First-principles data

When cubic Sc$_{2}$PtGe (Fm-3m, no. 225) is calculated with r2SCAN, the net magnetization is 0.00 Bohr magnetons per atom.
When rhombohedral BaGdO$_{3}$ (R-3c, no. 167) is calculated with HSE06 (remark: the magnetic order is undecided), the net magnetization is 1.20 Bohr magnetons per atom.